Simulation summary

Within DFT-PBEsol, a neutral vacancy on the Si sublattice (V_Si) (site 1 of 4) in ordered Hf0.5Zr0.25Ti0.25Si [Pm, no. 6] (32-atom cell) is found to have a mean radial displacement of the defect's first coordination shell (positive outward) of -0.019 angstrom and a largest host-atom relaxation distance of 0.121 angstrom.
Neutral Ge on the Mg site (Ge_Mg) in MgGa2GeN4 [I-4, no. 82] (32-atom cell) was studied in DFT-PBEsol, where its mean radial displacement of the defect's first coordination shell (positive outward) equals 0.053 angstrom and its largest host-atom relaxation distance equals 0.053 angstrom.
Neutral Ga on the Al site (Ga_Al) (site 2 of 4) in ordered Ga0.5Al0.5N [Pm, no. 6] (32-atom cell) was studied in DFT-PBEsol, where its mean radial displacement of the defect's first coordination shell (positive outward) equals 0.045 angstrom and its largest host-atom relaxation distance equals 0.051 angstrom.
Within DFT-PBE, a neutral Fe vacancy in FeAl [Pm-3m] (32-atom cell) is found to have a mean radial displacement of the defect's first coordination shell (positive outward) of -0.030 angstrom and a largest host-atom relaxation distance of 0.077 angstrom.
A neutral vacancy on the O sublattice (V_O) (site 7 of 8) in ordered Mg0.125Zn0.875O [P3m1, no. 156] (48-atom cell) was studied in DFT-PBEsol, where its mean radial displacement of the defect's first coordination shell (positive outward) equals -0.232 angstrom and its largest host-atom relaxation distance equals 0.320 angstrom.
Within DFT-r2SCAN, a neutral vacancy on the B sublattice (V_B) in Na3BN2 [P2_1/c, no. 14] (24-atom cell) is found to have a mean radial displacement of the defect's first coordination shell (positive outward) of -0.774 angstrom and a largest host-atom relaxation distance of 1.687 angstrom.
Within DFT-r2SCAN, a neutral Al-on-Ru antisite in RuRhAgAl [F-43m] (32-atom cell) is found to have a mean radial displacement of the defect's first coordination shell (positive outward) of 0.029 angstrom and a largest host-atom relaxation distance of 0.147 angstrom.
Within DFT-PBEsol, a neutral vacancy on the In sublattice (V_In) (site 3 of 4) in ordered InP0.75As0.25 [R3m, no. 160] (under +1% of biaxial strain in the (0001) plane ({111} on the underlying cubic axes), 32-atom cell) is found to have a mean radial displacement of the defect's first coordination shell (positive outward) of -0.229 angstrom and a largest host-atom relaxation distance of 0.516 angstrom.
Neutral W on the Mo site (W_Mo) (site 1 of 2) in ordered W0.2Mo0.8C [Amm2, no. 38] (30-atom cell) was studied in DFT-PBEsol, where its mean radial displacement of the defect's first coordination shell (positive outward) equals -0.003 angstrom and its largest host-atom relaxation distance equals 0.004 angstrom.
Neutral Ti on the Ta site (Ti_Ta) in TiTaO4 [Cmmm, no. 65] (24-atom cell) was studied in DFT-PBEsol, where its mean radial displacement of the defect's first coordination shell (positive outward) equals 0.003 angstrom and its largest host-atom relaxation distance equals 0.091 angstrom.
Neutral P on the Ag site (P_Ag) in Sr2AgAuP2 [P-6m2, no. 187] (24-atom cell) was studied in DFT-PBE, where its mean radial displacement of the defect's first coordination shell (positive outward) equals 0.056 angstrom and its largest host-atom relaxation distance equals 0.084 angstrom.
A neutral vacancy on the N sublattice (V_N) (next to 2 Ge and 1 Si) in ordered Ge2.5Si0.5N4 [I-4, no. 82] (28-atom cell) was studied in DFT-r2SCAN, where its mean radial displacement of the defect's first coordination shell (positive outward) equals -0.046 angstrom and its largest host-atom relaxation distance equals 0.208 angstrom.
A neutral Ni-on-B antisite in Ni2B [I4/mcm] (24-atom cell) was studied in DFT-PBE, where its mean radial displacement of the defect's first coordination shell (positive outward) equals 0.100 angstrom and its largest host-atom relaxation distance equals 0.141 angstrom.
Within DFT-PBE, neutral As on the Al site (As_Al) (site 2 of 2) in Al2BAs3 [P3m1, no. 156] (24-atom cell) is found to have a mean radial displacement of the defect's first coordination shell (positive outward) of 0.127 angstrom and a largest host-atom relaxation distance of 0.137 angstrom.
Within DFT-r2SCAN, a neutral vacancy on the Nb sublattice (V_Nb) (site 1 of 4) in ordered Ta0.125Nb0.875N [Fmm2, no. 42] (32-atom cell) is found to have a mean radial displacement of the defect's first coordination shell (positive outward) of 0.097 angstrom and a largest host-atom relaxation distance of 0.144 angstrom.
Within DFT-r2SCAN, a neutral Y vacancy in C15 YIr2 [Fd-3m] (24-atom cell) is found to have a mean radial displacement of the defect's first coordination shell (positive outward) of -0.045 angstrom and a largest host-atom relaxation distance of 0.390 angstrom.